Simulation summary

| compound | symmetry | system | theory | result | observed |
|---|---|---|---|---|---|
| As4 Br1 I3 Se4 | No. 8 | - | r2SCAN+D3(BJ) | calculated band gap 1.31 eV | - |
| wurtzite-stannite Cu₂HgGeS₄ | - | - | DFT-LDA | calculated band gap 0.24 eV | band gap 1.6 eV (high-temperature orthorhombic) |
| BaSrPI | R3m | - | GGA-PBEsol | volume 35.9 Å³/atom | - |
| F3 Li2 Rb1 | No. 71 | - | GGA-PBEsol | lowest optical phonon at the zone centre (negative if imaginary) 96.10 cm⁻¹; mean electronic relative permittivity 2.194; long-wavelength refractive index (mean over directions) 1.481 | - |
| Al1 Cu1 Hf1 Zn1 | No. 216 | - | r2SCAN+SOC | formation energy -0.22 eV/atom | - |
| Nb2 V1 | No. 139 | - | GGA-PBEsol | bulk modulus 183 GPa | - |
| C2 Cr2 Sr1 | No. 139 | biaxially strained by -1% in the (001) plane | r²SCAN | strain normal to the (001) plane 0.834 % | - |
| B19 TiPd | - | - | BEEF-vdW | calculated band gap 0.00 eV | - |